NiSi (MnP-type), (011) twin boundary, Al on Si site (Γ = 1/0.66 atoms/nm²) was studied in RPBE (remark: not checked against measurements), where its segregation energy from a substitutional site in bulk NiSi (negative if bound) (most stable site) equals 0.06 eV.